Sn4CuPd2 (R-3m, rhombohedral) by HSEsol → computed band gap E_g 0.00 eV
Mo2Ta3 (I4/mmm, tetragonal) by HSE → computed band gap E_g 0.00 eV
GaCsH4 (Pnma, orthorhombic) by HISS+SOC → computed band gap E_g 6.61 eV
Sc5SnBi4 (I4/m) by HISS → computed band gap E_g 0.00 eV
ZnAg2La(11-20) surface (R-3m, rhombohedral), 6.9 Å thick film by GGA-PBEsol → computed band gap E_g 0.00 eV
HgPb2O2Cl2 (C2/m, monoclinic) by GGA-PBEsol → computed band gap E_g 2.18 eV
BiCa2F(100) surface (P4/nmm, tetragonal), 11.6 Å thick film by r²SCAN+D3(BJ)-ATM+SOC → computed band gap E_g 0.65 eV
NbTa2TiC4(110) surface (P4mm, tetragonal), 4.4 Å thick film by r²SCAN → computed band gap E_g 0.00 eV
HgPdLa(10-10) surface (P-62m, hexagonal), 20.0 Å thick film by GGA-PBEsol → computed band gap E_g 0.00 eV
Ga3PtSr3Ge2 (P-62m, hexagonal) by HSE → computed band gap E_g 0.00 eV
CdMgSSe(010) surface (Pm, monoclinic), 10.4 Å thick film by r²SCAN → computed band gap E_g 2.60 eV
Sn4Sb3AsS2Te8 (Cm, monoclinic) by HSE → computed band gap E_g 0.31 eV
MgZn2Se2Te (Cm), (010) surface, 4.2 Å film by r²SCAN → computed band gap E_g 3.14 eV
Sr3PdSn3Bi2 (P-62m), (10-10) surface, 7.1 Å film by r²SCAN+SOC → computed band gap E_g 0.00 eV
Ag4LiNaK2I8 (P222, orthorhombic) by HSE → computed band gap E_g 2.76 eV
YSc4 (I4/mmm), (110) surface, 7.0 Å film by HISS → computed band gap E_g 0.00 eV
InAuPd4 (C2/m, monoclinic) by HISS → computed band gap E_g 0.00 eV
TcUC2 (Pnma, orthorhombic) by rVV10+SOC → computed band gap E_g 0.00 eV
Ga6NiLa2(110) surface (Fm-3m, cubic), 9.4 Å thick film by HSE → computed band gap E_g 0.00 eV
AlIr2NbCa(100) surface (I-4m2, tetragonal), 4.1 Å thick film by r²SCAN → computed band gap E_g 0.00 eV
Sr2AgZn (P4/mmm), (110) surface, 5.4 Å film by HSE → computed band gap E_g 0.00 eV
Ni2IrSb6 (P-31m, trigonal) by r²SCAN → computed band gap E_g 0.00 eV
Al6PdLa2(10-10) surface (P-3m1, trigonal), 15.7 Å thick film by HISS → computed band gap E_g 0.00 eV
InBiS2 (C2/m), (010) surface, 7.4 Å film by HSE → computed band gap E_g 0.41 eV